DFT results

- interstitial H near the interface of Hf0.5Zr0.5O2/SiO2 on Si(001), 1.7 Å into the amorphous SiO2 from interface 2, the first interface of SiO2 with Hf0.5Zr0.5O2, bonded to 1 O at charge +1, bonded to 2 Hf at charge -1: HSE (remark: one site in one model; its depth differs with its charge; this method missed its lab check) Et − Ev (+1/-1), Si 0.54 eV, (+1/-1) charge transition level below the CBM of Si 0.59 eV, +1/-1 trap level above the valence band edge of amorphous SiO2 4.14 eV, (+1/-1) charge transition level below the CBM of amorphous SiO2 3.33 eV, +1/-1 trap level above the valence band edge of amorphous Hf0.5Zr0.5O2 3.64 eV, (+1/-1) charge transition level below the CBM of amorphous Hf0.5Zr0.5O2 1.67 eV
- isolated Mn adatom on Cu(110) under 1.5% biaxial tensile strain: transition-state theory on r2SCAN+rVV10 (remark: not checked against measurements) adatom hop rate per path along the easy diffusion direction at 25 °C 1.3e+10 s⁻¹, adatom hop rate per path along the easy diffusion direction at 100 °C 3.5e+10 s⁻¹